Calculated properties

According to PET-OMAD-S (machine-learned potential), the (111) surface of LaIn3 in Pm-3m (8.3 Å film) has a surface energy per unit area of 0.65 J m-2.
In the lab, SiC (phase not stated) shows a mean surface energy of 2.8 J/m² (ceramic). At the PBEsol level, SiC(100) surface in C2/m (14.9 Å film) shows a surface energy per unit area of 1.49 J m-2.